orthorhombic magnesium nickel manganese oxide Mg14NiMnO16 (Pmmm); DFT-HSE06; largest sphere-integrated Mn moment magnitude: 4.14 μ_B; largest sphere-integrated Ni moment magnitude: 1.67 μ_B
monoclinic zinc vanadium tungsten oxide Zn2VWO6 (P2_1/c); DFT-HSE06; largest sphere-integrated V moment magnitude: 1.55 μ_B; largest sphere-integrated W moment magnitude: 0.41 μ_B
OsOF3 (P212121); DFT-HSE06; largest sphere-integrated Os moment magnitude: 1.03 μ_B; largest sphere-integrated F moment magnitude: 0.10 μ_B
LiPuVF6 (P-31c); DFT-HSE06; largest sphere-integrated Pu moment magnitude: 4.42 μ_B; largest sphere-integrated V moment magnitude: 2.26 μ_B
orthorhombic barium chromium oxide Ba2CrO4 (Pnma); DFT-HSE06; largest sphere-integrated Cr moment magnitude: 1.50 μ_B
CaCo3V4O12 (P1); DFT-HSE06; largest sphere-integrated Co moment magnitude: 2.57 μ_B; largest sphere-integrated V moment magnitude: 0.79 μ_B
triclinic LiFeV(PO4)2F2 (P1); DFT-HSE06; largest sphere-integrated Fe moment magnitude: 4.09 μ_B; largest sphere-integrated V moment magnitude: 0.78 μ_B
cubic potassium lutetium iridium oxide K2LuIrO6 (Fm-3m); DFT-HSE06; largest sphere-integrated Ir moment magnitude: 0.79 μ_B